{"formula": "NaFeO3", "sg": "R-3", "xc": "MACE-MPA-0+D3(BJ) (machine-learned potential)", "remark": "without LO-TO splitting", "top optical phonon [cm-1]": 484}